Calculated properties

Q: What does a mean-field microkinetic model on RPBE//rev-vdW-DF2 (worse than guessing on published processes) give for three-step thermal ALD of Rh on the Rh(100) surface (Rh(acac)(CO)2 → O3 → H2) (doses: 10 Pa for 2 s then 100 Pa for 10 s then 100 Pa for 10 s, with 5 s purges, acac: acetylacetonate) (remark: this model missed its lab check; the model has no sink for the precursor's carbon, so any that stays limits growth; saturation is unsure, as dense layers rebuild the surface; etching; that may be false, as this functional puts deposition too far uphill; the outcome rests on a by-product's vapour pressure, which is very unsure; etching may be this functional's error)?
A: The net Rh gain per ALD cycle at a substrate temperature of 400 °C is -1.1 atoms/nm².